Calculated properties

When Br4I2NbO2Ta (No. 8) is calculated with DFT (PBEsol) (remark: doubtful: it includes the strain energy of another functional's geometry), the excess enthalpy over a mechanical mixture of C2/m NbOBr2I and C2/m TaOBr2I is -0.114 meV per atom.